Calculated properties

## reaction Ru(EtCp)2* → Ru(EtCp)* + (EtCp)* on Ru(10-15) precovered with 11.8 H per nm², slab cell with a surface area of 1.69 nm²
optB88-vdW//rev-vdW-DF2 results
remark: the same calculation in rev-vdW-DF2 missed its lab check on clean surfaces' barriers; an adsorbate's ring lies on the surface, and has nearly left its metal; an adsorbed state may be short-lived
E$_{TS}$ − E$_{IS}$, with the adsorbed reactant as initial state: 0.54 eV

## reaction MoCp(CO)2(NO)* → Mo(cyclo[CCHCHCHCH])(CO)2(NO)* + H* on Mo(110) precovered with 9.1 CO per nm², slab cell with a surface area of 1.75 nm²
optB88-vdW//rev-vdW-DF2 results
remark: the same calculation in rev-vdW-DF2 missed its lab check on clean surfaces' barriers; an adsorbed state may be short-lived; the barrier may be too high, as the path starts above the reactants' lowest state; the layer rearranges into a higher form than its reference, and a lower one may exist
E$_{TS}$ − E$_{IS}$, with the adsorbed reactant as initial state: 2.93 eV

## CF$_{2}$C(O)CHC(CF)O* → CC(O)CHC(CF$_{2}$)O* + F* on θ-CuAl$_{2}$(101) (Al/Cu-terminated)
r²SCAN+rVV10//rev-vdW-DF2 results
remark: the same calculation in rev-vdW-DF2 missed its lab check
E$_{TS}$ − E$_{IS}$, with the adsorbed reactant as initial state: 0.39 eV

## elementary step CH$_{3}$OH(ad) → CH$_{2}$OH(ad) + H(ad) on acac-modified Rh(111) (ligand density 1.3 nm⁻²), 1.57 nm² cell, acac: acetylacetonate
r²SCAN+rVV10//rev-vdW-DF2 results
remark: the same calculation in rev-vdW-DF2 missed its lab check on clean surfaces' barriers; the slab's lower magnetic state isn't used
E$_{TS}$ − E$_{IS}$, with the adsorbed reactant as initial state: 0.60 eV
transition-state energy relative to the separately adsorbed products: 0.65 eV

## SiCl$_{2}$* → SiCl* + Cl* on Ni/Si-terminated NiSi(111) with 3.5 Cl/nm² preadsorbed, slab cell with a surface area of 1.16 nm²
rev-vdW-DF2 results
remark: this method missed its lab check on clean surfaces' barriers; the saddle has no imaginary mode on a rigid slab; the surface itself rearranges
E$_{TS}$ − E$_{IS}$, with the adsorbed reactant as initial state: 0.27 eV
transition-state energy relative to the separately adsorbed products: 0.83 eV
transition-state destabilization relative to the clean surface, both energies referenced to the gas (positive = less stable): 0.47 eV

## the reaction NiI* → Ni* + I* on Al-terminated NiAl(100)
RPBE//rev-vdW-DF2 results
E$_{TS}$ − E$_{IS}$, with the adsorbed reactant as initial state: 0.28 eV

## surface reaction CC(O)CO_ads → CC(C)O_ads + O_ads on single-crystal Ir(100)
optB88-vdW//rev-vdW-DF2 results
remark: the same calculation in rev-vdW-DF2 missed its lab check
E$_{TS}$ − E$_{IS}$, with the adsorbed reactant as initial state: 1.20 eV